First-principles data

1. aqueous H2O2–F⁻ oxidation of the Si–Si bond of SiH2(OH)–SiH3 as a molecular model of silicon, 1 mol dm⁻³ preassociated etchant, 3 further water molecules treated explicitly, oxidation in more than one elementary step: LC-ωPBE-D3(BJ)/SMD//B3LYP-D4 (remark: this method missed its lab check) ΔG of the reactant complex vs. separated reactants (25 °C) 12.0 kJ/mol, Gibbs free energy of the first intermediate (adduct) relative to the separated reactants at 25 °C 42.1 kJ/mol, free energy of the second transition state (2 hydrogen transfers) with respect to the isolated reactants at 25 °C 50.0 kJ/mol, G(INT2, adduct) − G(separated reactants) at 25 °C 38.1 kJ/mol, relative Gibbs free energy G_rel of TS3 versus separated reactants, Si-O formation, Si-Si and O-O bond breaking and H transfer, 25 °C 80.5 kJ/mol, free energy of the product complex with respect to the isolated reactants at 25 °C -511.4 kJ/mol
2. transition state 1 of HF2⁻ cleaving the Si-O bond between Si(CH3)F2 and OSiH3 in an organosilicate low-k dielectric cluster model, in water, 3 further explicit waters, etchant at 1 mol/L, associative path; at this point: Si-F forms: ωB97M-V/SMD//B3LYP-D4 Si–O(leaving group) Wiberg bond index 0.73, IAO partial charge of the central Si 1.91 e, IAO charge q(O) of the leaving atom -1.00 e, WBI(Si–F, forming) 0.17
3. cubic Y2O3 [Ia-3], F on O's site next to Hf on Y's site, charge 0, on the Y site with 6 O at 2.25 to 2.33 Å, atom: Hf with 5 O at 2.07 to 2.23 Å, part of the defect: HSE06 ΔSCF on r2SCAN geometries (remark: such values missed their lab check, which had only other elements; the frozen core may make Hf's shifts 10 to 20% too large) Hf 4f core-level binding energy shift relative to substitutional Hf on the Y site in charge state +1 -1.10 eV
4. hexagonal NbN [P-6m2], Ta diffusion via vacancies, on the Nb sublattice, in a pair with one Nb vacancy: PBEsol on r2SCAN geometries (remark: the same calculation in r2SCAN missed its lab check) activation energy of diffusion at a fixed vacancy concentration 3.18 eV
5. amorphous GeSe2, reaction Ge-Se + HBr → Ge-Br + H-Se of one molecule with one Ge-Se bond, at one 2.5 Å bond picked for a low transition state, with the attacked Ge bonded to 3 Se, and the leaving Se to 2 Ge at an angle of 93° to the bond: PBE0-D3(BJ) on r2SCAN+rVV10 geometries (remark: barely checked against measurements; a learned potential made the glass; probably about 0.2 eV too low, to judge by coupled cluster on molecules) energy of the transition state with respect to the separated reactants (free molecule and glass) 0.06 eV, reaction barrier measured from the molecule's most stable state beside the bond 0.57 eV
6. Al2O3 (amorphous, clean surface), etch step CF3I(g) → CF3 (on 1 O) + I (on 1 Al), with the surface's O-Al and O-Al formed, and O-Al parted (CF3I breaking its C-I bond), in-plane cell area of 1.11 nm²: r2SCAN+rVV10 (remark: one patch of a glass that a learned potential made) iodine–carbon separation in the transition state for the bond that breaks 3.01 Å, lower limit on the imaginary-mode frequency ν_i at the saddle point 450 cm-1
7. amorphous HfO2 (6.7 OH/nm²), etch step *Hf + *OH + HF(g) + NH3(g) → *Hf-F + H2O(g) + NH3(g) (HF turning OH into H2O, with NH3 as the proton's relay), cell area 1.19 nm²: ωB97M-V//r2SCAN+rVV10 (remark: not checked against measurements; a better way to the gas may need less; one patch of a glass that a learned potential made; the product is barely a minimum) combined desorption energy of the two gas-phase products 1.88 eV
8. GaAs, Sb incorporated on the Ga sublattice, overall spin moment 0 μB when the defect charge is +2, 1 μB when it is +1: HISS (remark: from an extrapolated curve; such barriers missed their lab check, and real ones can be far lower) E_b,n (classical, CC diagram, q = +2 before capture) 0.41 eV
9. amorphous Al2SiO5, reaction Al-O + HBr → Al-Br + H-O of one molecule with one Al-O bond, at the bond with the lowest transition state found: PBE0-D3(BJ) on r2SCAN+rVV10 geometries (remark: barely checked against measurements; a learned potential made the glass; probably about 0.2 eV too low, to judge by coupled cluster on molecules; the search is unsure in glasses with a metal; the molecule may have easier ways to react) reaction barrier measured from the molecule's most stable state beside the bond 0.40 eV
10. AlN:Sn (P63mc, [Sn] = 1.3×10²¹ cm⁻³, 2.78% of Al sites), periodically repeated neutral dopants, lattice constants fixed at the undoped r2SCAN values, no SOC: LAK on r2SCAN geometries (remark: not checked against measurements) calculated mean energy of the minority-spin Sn s level in the gap (above the valence band edge) 4.99 eV, calculated bottom of the minority-spin Sn s level in the gap (above the valence band edge) 4.79 eV, calculated top of the minority-spin Sn s level in the gap (above the valence band edge) 5.10 eV, filling of the minority-spin Sn s level in the gap 0.0 %, share on Sn of the minority-spin Sn s level in the gap 32 %
11. Ru(0001), with a quarter layer of O in hcp hollows (2×2), band of the symmetric C-H stretch of CH3 bonded to Al (one mode per cell) at the reacting site after the step AlMe3 → AlMe2* + Me*, simulation cell of 1.0 nm²: r2SCAN+rVV10 (remark: the product may have lower forms) ⟨d⟩ of the stretching bonds 1.095 Å, Cartesian IFC between the bonded atoms in the bond direction 29.9 eV/Å²
12. elementary step H2* → 2 H* on the Al-terminated (110) surface of Al3Ti bearing 11.4 preadsorbed Cl per nm², A = 1.4 nm²: rev-vdW-DF2 (remark: not checked against measurements; the surface itself rearranges; an adsorbed state may be short-lived; the layer rearranges into a lower form than its reference; the layer has a lower arrangement that the search missed; may include a further rebuilding of the surface) energy change of the surface reaction, each species adsorbed on its own -0.49 eV
13. β-Ga2O3:Se (C2/m) with [Se] = 1.6×10²¹ cm⁻³ (4.17% of the Ga sites), neutral dopant in a periodic supercell, site coordinated by 4 O, undoped r2SCAN lattice parameters, C_s site symmetry, without SOC: TASK on r2SCAN geometries (remark: not checked against measurements; another form is close in energy, and other methods may prefer it) total spin moment per impurity 1 μB, Se magnetic moment 0.47 μB, magnetic moment on the nearest neighbors of Se 0.30 μB
14. gaseous SiH3(iPr-amd), name: (N,N'-diisopropylacetamidinato)silane: binary-encounter-Bethe (BEB) theory on G0W0 levels//ωB97X-D3(BJ) (remark: not checked against measurements) electron energy at which the ionization cross section peaks 72 eV
15. an O vacancy with added F near the interface of amorphous La2O3 on amorphous SiO2, 2.4 Å into the amorphous La2O3 from interface 1: TASK (remark: one site in one model; the same calculation in HSE06 missed its lab check) trap energy E_T − E_V for the +1/0 transition, with respect to the a-La2O3 valence band 3.83 eV
16. GaN, In incorporated on the Ga sublattice paired with Ca incorporated on the Ga sublattice, charge 0, spin 1/2, about C1 symmetry, nucleus: Ga with 4 N at 1.93 to 1.96 Å, 1.96 Å from the atom with the most spin: DD-PBE0 on HSE06 geometries ⁶⁹Ga nuclear quadrupole coupling eQV_zz/h 20.7 MHz, spin-up minus spin-down electron count in the atom's Voronoi cell -0.007 electrons
17. AlN, Zr incorporated on the Al sublattice paired with Mg incorporated on the Al sublattice, charge -1, spin 1/2, about Cs symmetry, nucleus: Zr with 5 N at 1.99 to 2.73 Å, part of the defect and with the most spin: PBEsol on HSE06 geometries spin-up minus spin-down electron count in the atom's Voronoi cell 0.539 electrons
18. Ni substituting for Ru at the coincidence interface of RuAl(110) with Si-terminated 3C-SiC(111), one solute atom per 1.64 nm², matched at 13:20 surface cells, rotated by 16.1°, SiC strained by 0.8% and -1.3%: DFT-r2SCAN (remark: not checked against measurements; an idealized interface, with no sites tried inside the SiC) impurity segregation energy at the most favourable site with respect to a substitutional lattice site in bulk RuAl (negative = exothermic) -0.19 eV
19. cubic SiC [F-43m], Fe_Si substitutional defect in the Si core of a pure-edge Lomer dislocation, Burgers vector 1/2⟨110⟩, line along ⟨110⟩, glide plane (001), core structure: 5/7 ring, one defect per 12.3 Å of line: DFT-r2SCAN (remark: this method missed its lab check in Si; the crystal between the cell's cores is strongly sheared) defect–dislocation interaction energy at defect charge q = -1, with attraction counted as positive 1.01 eV, defect–dislocation interaction energy at defect charge q = +1, with attraction counted as positive 0.84 eV, defect–dislocation interaction energy at defect charge q = 0, with attraction counted as positive 1.09 eV
20. the aqueous cleavage of the Si-O bond of Si(NH2)2(OH)-OSiH3 (a cluster model of silicon oxynitride) by HF with H3PO4, 3 further explicit waters, etchant at 1 mol/L, its parts already together, associative path: PBE0-D3(BJ)/SMD//B3LYP-D4 (remark: this method missed its lab check) ΔG of the reactant complex vs. separated reactants (25 °C) -15.7 kJ/mol, Gibbs free energy of the first intermediate (adduct) relative to the separated reactants at 25 °C -51.6 kJ/mol, ΔG of TS2 vs. separated reactants (H transfer, 25 °C) -50.5 kJ/mol, G(INT2, adduct) − G(separated reactants) at 25 °C -80.5 kJ/mol, G_rel of the 3rd TS (Si-O bond-forming step, T = 25 °C, zero at separated reactants) -36.6 kJ/mol, relative Gibbs energy of intermediate 3 (adduct, 25 °C, separated reactants = 0) -70.1 kJ/mol
21. hydroxylated α-cristobalite SiO2(101) (single silanols, 4.9 OH/nm²), band of the rock of NH2 bonded to N (mixed with the bend of NH bonded to Mo and N; one mode per cell) at the reacting site after the step O-MoCl4* + N2H4 → O-MoCl3(NHNH2)* + HCl (earlier: MoCl5 binds at O-H and loses Cl as HCl), simulation cell of 1.6 nm²: r2SCAN+rVV10 (remark: not checked against measurements; the product may have lower forms) IR intensity per cell with the field normal to the surface 0.8 km/mol
22. fluorinated anatase TiO2 (001) surface (4.7 terminal F/nm²) with 1.6 HF/nm² adsorbed, reaction HF(g) → HF(surface, split or whole), cell area 1.28 nm²: rev-vdW-DF2//r2SCAN+rVV10 (remark: not checked against measurements; a rebuilt layer, which a real surface needn't reach) mean energy change of the reaction on going from zero to this coverage -1.11 eV, avg. reaction energy, initial coverage 0.8 nm⁻², final coverage as stated -1.33 eV
23. tetragonal ordered Mg0.5Zn0.5Se [P-4m2], C interstitial, ordered phase of the alloy: r2SCAN+rVV10 (remark: this charge state isn't settled) nearest-neighbour C–Se distance, charge state +3 1.91 Å, nearest-neighbour C–Se distance, charge state +2 1.88 Å, nearest-neighbour C–Zn distance, charge state +1 1.91 Å, nearest-neighbour C–Se distance, charge state 0 1.85 Å, nearest-neighbour C–Se distance, charge state -1 1.91 Å
24. a-In–Ga–Zn–O with cation ratio In:Ga:Zn = 3:1:1, O atom (bonded to 3 In and 1 Zn; 3.00 Å from the defect) at an O vacancy (charge +2; the missing O was bonded to 3 In and 1 Zn; nearest metals In at 2.2 Å, In at 2.4 Å, Zn at 2.7 Å, In at 2.7 Å and Zn at 2.9 Å): LAK on r2SCAN geometries (remark: such values missed their lab check; a learned potential made the glass) C_Q(¹⁷O) 2.79 MHz